First-principles data

* trigonal CeTh2S3 (space group P-3m1): r2SCAN absorption length at 30.4 nm (TDDFT) 24.4 nm, absorption length at 58.4 nm (TDDFT) 9.9 nm, R(30.4 nm) from TDDFT 1.58 %, R(58.4 nm) from TDDFT 7.6 %
* monoclinic Mn3Ga2Al2 (space group C2/m): r2SCAN absorption length at 30.4 nm (TDDFT) 34.9 nm, absorption length at 58.4 nm (TDDFT) 22.8 nm, R(30.4 nm) from TDDFT 0.23 %, R(58.4 nm) from TDDFT 5.2 %
* Ca3Ag2Sn3 (space group Cmcm): r2SCAN absorption length at 30.4 nm (TDDFT) 16.5 nm, absorption length at 58.4 nm (TDDFT) 43.4 nm, R(30.4 nm) from TDDFT 0.79 %, R(58.4 nm) from TDDFT 0.30 %
* cubic ThAl2 (space group Fd-3m): r2SCAN absorption length at 30.4 nm (TDDFT) 48.3 nm, absorption length at 58.4 nm (TDDFT) 30.3 nm, R(30.4 nm) from TDDFT 0.72 %, R(58.4 nm) from TDDFT 2.64 %
* tetragonal MnAu4 (space group I4/m): r2SCAN absorption length at 30.4 nm (TDDFT) 9.6 nm, absorption length at 58.4 nm (TDDFT) 5.3 nm, R(30.4 nm) from TDDFT 2.11 %, R(58.4 nm) from TDDFT 16.1 %
* rocksalt CaO (space group Fm-3m): r2SCAN absorption length at 30.4 nm (TDDFT) 15.8 nm, absorption length at 58.4 nm (TDDFT) 17.2 nm, R(30.4 nm) from TDDFT 3.78 %, R(58.4 nm) from TDDFT 1.94 %
* hexagonal Nb2Fe3Ir (space group P6_3/mmc): r2SCAN absorption length at 30.4 nm (TDDFT) 8.8 nm, absorption length at 58.4 nm (TDDFT) 7.7 nm, R(30.4 nm) from TDDFT 2.85 %, R(58.4 nm) from TDDFT 16.2 %
* monoclinic Y2RuO6 (space group P2_1/c): r2SCAN absorption length at 30.4 nm (TDDFT) 11.7 nm, absorption length at 58.4 nm (TDDFT) 8.4 nm, R(30.4 nm) from TDDFT 2.85 %, R(58.4 nm) from TDDFT 7.1 %
* rhombohedral Ce6GaS12 (space group R-3): r2SCAN absorption length at 30.4 nm (TDDFT) 49.2 nm, absorption length at 58.4 nm (TDDFT) 13.9 nm, R(30.4 nm) from TDDFT 0.72 %, R(58.4 nm) from TDDFT 4.8 %, α⁻¹(30.4 nm)/α⁻¹(58.4 nm) 3.5
* lacunar spinel GaV4Se8 (space group F-43m): r2SCAN absorption length at 30.4 nm (TDDFT) 92.1 nm, absorption length at 58.4 nm (TDDFT) 15.3 nm, R(30.4 nm) from TDDFT 0.11 %, R(58.4 nm) from TDDFT 13.8 %
* rhombohedral Gd3Ir7B2 (space group R-3m): r2SCAN absorption length at 30.4 nm (TDDFT) 13.8 nm, absorption length at 58.4 nm (TDDFT) 6.4 nm, R(30.4 nm) from TDDFT 2.47 %, R(58.4 nm) from TDDFT 14.2 %
* orthorhombic Pr3Cu4Si4 (space group Immm): r2SCAN absorption length at 30.4 nm (TDDFT) 29.1 nm, absorption length at 58.4 nm (TDDFT) 18.3 nm, R(30.4 nm) from TDDFT 0.91 %, R(58.4 nm) from TDDFT 2.2 %, α⁻¹(30.4 nm)/α⁻¹(58.4 nm) 1.59
* monoclinic Al2Si2O7 (space group C2/c): r2SCAN absorption length at 30.4 nm (TDDFT) 20.9 nm, absorption length at 58.4 nm (TDDFT) 5.7 nm, R(30.4 nm) from TDDFT 0.92 %, R(58.4 nm) from TDDFT 18.7 %
* HoNiO3 (space group Pnma): r2SCAN absorption length at 30.4 nm (TDDFT) 9.2 nm, absorption length at 58.4 nm (TDDFT) 6.9 nm, R(30.4 nm) from TDDFT 3.7 %, R(58.4 nm) from TDDFT 10.6 %
* orthorhombic BaVS3 (space group Cmc2_1): r2SCAN absorption length at 30.4 nm (TDDFT) 86.2 nm, absorption length at 58.4 nm (TDDFT) 7.2 nm, R(30.4 nm) from TDDFT 0.30 %, R(58.4 nm) from TDDFT 20.0 %
* ScCo (space group Pm-3m): r2SCAN absorption length at 30.4 nm (TDDFT) 9.0 nm, absorption length at 58.4 nm (TDDFT) 15.7 nm, R(30.4 nm) from TDDFT 2.29 %, R(58.4 nm) from TDDFT 3.6 %